{"formula": "HfO₂(001) (monoclinic, aminated, 3.8 bridging NH₂ + 3.8 bridging OH per nm²)", "case": "N atom (bonded to 2 H and C, and to Hf of the surface; donating an H bond to O) of intact adsorbed aniline, coverage 0.95 × 10¹⁴ cm⁻²", "xc": "r²SCAN ΔSCF on r²SCAN+rVV10 geometries", "remark": "its lab check passed, but had no case like this; the surface is metastable, as it has a lower form", "core-level N 1s binding energy (from the vacuum level of the adsorbate-free surface, calibrated to one measured line) [eV]": 404.45}